Simulation summary

compound	case	theory	remark	potential energy with respect to the substrate at rest and the projectile at infinite separation [eV]
chlorinated monoclinic HfO2(-111), with 2.3 terminal Cl and 6.9 bridging Cl per nm²	one impact of a neutral 15 eV Ar atom, incident along the normal, aimed at a point 0.1 Å from the highest Hf atom, on a line that passes 0.10 Å from Hf at the top and 1.27 Å from O 1.5 Å below the top, slab at 0 K, at the moment of the greatest force on the projectile	RPBE on r2SCAN geometries	not checked against measurements; one trajectory, not a mean	11.25